Computed values

At the DFT-PBEsol level, Ga on the B site (GaB) in MgRh3B (space group #221) (Ga doping level: 25%) shows a density of states N(E) averaged over approximately EF ± 0.4 eV of 0.781 states/eV per atom.

According to DFT-HSE06, a neutral Ag interstitial in Ca5Ag (space group C2/m) (36-atom cell) has a density of states N(E) averaged over approximately EF ± 0.4 eV of 0.800 states/eV per atom.

According to DFT-r2SCAN, Hf on the Zr site (HfZr) in Zr2Pd9Al (space group #123) (1/4 substitution) has a density of states N(E) averaged over approximately EF ± 0.4 eV of 0.304 states/eV per atom.

At the HSE12s level, a neutral Ti-on-Mo antisite (4-fold site) in Ti5Mo5Ge3Si3 (space group Cm) (32-atom cell) shows a density of states N(E) averaged over approximately EF ± 0.4 eV of 0.360 states/eV per atom.

At the rev-vdW-DF2 level, 1T'-TaTe2 (space group C2/m) shows a density of states N(E) averaged over approximately EF ± 0.4 eV of 0.435 states/eV per atom.

At the mBEEF level, LaY4Ag (space group #123) shows a density of states N(E) averaged over approximately EF ± 0.4 eV of 1.433 states/eV per atom.

According to HSEsol, a neutral missing Al atom (VAl) (site 2 of 2) in Ti2TaRu6Al3 (space group #164) (36-site supercell) has a density of states N(E) averaged over approximately EF ± 0.4 eV of 0.536 states/eV per atom.

According to rMS-RPBEl, BaCaSb (space group #129) has a density of states N(E) averaged over approximately EF ± 0.4 eV of 1.128 states/eV per atom.

At the HSE12 level, Lu on the La site (LuLa) (6-fold site) in La3Pt9AlB2 (space group #164) (1/6 substitution) shows a density of states N(E) averaged over approximately EF ± 0.4 eV of 0.198 states/eV per atom.

According to DFT-HSE06, Ti7Sn4 (space group #166) has a density of states N(E) averaged over approximately EF ± 0.4 eV of 0.683 states/eV per atom.

According to WC, KHg4As3 (space group #123) has a density of states N(E) averaged over approximately EF ± 0.4 eV of 0.321 states/eV per atom.

At the HSEsol level, Pt on the Au site (PtAu) in La2AuIn8 (space group #123) (1/4 substitution) shows a density of states N(E) averaged over approximately EF ± 0.4 eV of 0.347 states/eV per atom.

At the mBEEF level, U4ReOsAl6 (space group #164) shows a density of states N(E) averaged over approximately EF ± 0.4 eV of 1.317 states/eV per atom, a spin polarization around the Fermi energy of 67.35 % and a largest local magnetic moment (spin contribution) of 2.439 Bohr magnetons.

According to DFT (LDA), a neutral Au interstitial (Au_i) in AuSe6Br2 (space group #2) (27-site supercell) (remark: doubtful: the average over energy may be far from the value at the Fermi level itself, and can even change the other way) has a density of states N(E) averaged over approximately EF ± 0.4 eV of 0.278 states/eV per atom.

At the r²SCAN+D3(BJ)-ATM level, Ga on the B site (GaB) in Y2Ru2BSi2 (space group #12) (1/4 substitution) shows a density of states N(E) averaged over approximately EF ± 0.4 eV of 0.411 states/eV per atom.

According to DFT-PBEsol, V6CrMo4In (space group Imm2) has a density of states N(E) averaged over approximately EF ± 0.4 eV of 0.814 states/eV per atom, a Voigt–Reuss–Hill shear modulus of 72.16 GPa, a VRH-averaged elastic modulus E of 195.0 GPa, a Γ-point frequency of the computational cell's topmost phonon branch of 314.4 cm-1, a mixing energy relative to V6Cr5In and V6Mo5In in the Immm structure of 4.842 meV per atom and an isotropic Poisson ratio (VRH) of 0.351.

At the TM level, Ti4AuIn3 (space group #123) shows a density of states N(E) averaged over approximately EF ± 0.4 eV of 0.952 states/eV per atom.

According to DFT-r2SCAN, a neutral N interstitial (N_i) in LaZrN2 (space group #166) (28-site supercell) has a density of states N(E) averaged over approximately EF ± 0.4 eV of 0.237 states/eV per atom.

At the BEEF-vdW level, Fe4Pt3Ni2 (space group #12) shows a density of states N(E) averaged over approximately EF ± 0.4 eV of 0.805 states/eV per atom, a spin polarization around the Fermi energy of -44.55 % and a largest local magnetic moment (spin contribution) of 2.825 Bohr magnetons.

According to r²SCAN+SOC, A15 V3Pd has a density of states N(E) averaged over approximately EF ± 0.4 eV of 1.270 states/eV per atom.

According to optB86b-vdW, Bi substituting for Sb in HgSbAs (space group P3m1) (1 in 9) (remark: doubtful) has a density of states N(E) averaged over approximately EF ± 0.4 eV of 0.310 states/eV per atom.

At the DFT-r2SCAN level, B on the C site (BC) (site 2 of 8) in MoSi7C8 (space group #156) (B doping level: 4.17%) shows a density of states N(E) averaged over approximately EF ± 0.4 eV of 0.153 states/eV per atom.

According to DFT-r2SCAN, NbMo2Pt2Si6 (space group #8) has a density of states N(E) averaged over approximately EF ± 0.4 eV of 0.463 states/eV per atom, a Voigt–Reuss–Hill shear modulus of 74.94 GPa, a VRH-averaged elastic modulus E of 199.0 GPa, an isotropic Poisson ratio (VRH) of 0.328, a longitudinal wave velocity of the polycrystalline aggregate of 5.761 km/s and a speed of sound (shear waves, polycrystal) of 2.915 km/s.

According to r²SCAN-L, La on the Y site (LaY) (8-fold site) in Mn5Si3-type Y5Si3 (1/20 substitution) has a density of states N(E) averaged over approximately EF ± 0.4 eV of 0.608 states/eV per atom.

According to SG4, a neutral missing O atom (VO) in CaLa2SnO (space group #123) (30-site supercell) has a density of states N(E) averaged over approximately EF ± 0.4 eV of 0.802 states/eV per atom.

At the DFT-PBEsol level, Zr2Sn (space group Pnma) shows a density of states N(E) averaged over approximately EF ± 0.4 eV of 0.872 states/eV per atom.

According to DFT (LDA), I substituting for Te in a sheet of GeTiTe3 (1 in 24) has a density of states N(E) averaged over approximately EF ± 0.4 eV of 0.757 states/eV per atom.

According to TM, Sc2ZnAl3 (space group #25) (remark: doubtful) has a density of states N(E) averaged over approximately EF ± 0.4 eV of 0.521 states/eV per atom.

According to DFT (LDA), As on the Te site (AsTe) in Cu2CdGeSe2Te2 (space group #42) (1/8 substitution) has a density of states N(E) averaged over approximately EF ± 0.4 eV of 0.260 states/eV per atom.

According to DFT-HSE06, W3P2N (space group #155) has a density of states N(E) averaged over approximately EF ± 0.4 eV of 0.427 states/eV per atom.

At the DFT-r2SCAN level, Pd on the Cu site (PdCu) (13-fold site) in Ni2Cu7 (space group #189) (Pd doping level: 14.3%) shows a density of states N(E) averaged over approximately EF ± 0.4 eV of 0.701 states/eV per atom.

At the DFT-r2SCAN level, a neutral missing Sn atom (VSn) in Hf5AgSn3 (space group #193) (36-site supercell) shows a density of states N(E) averaged over approximately EF ± 0.4 eV of 0.624 states/eV per atom.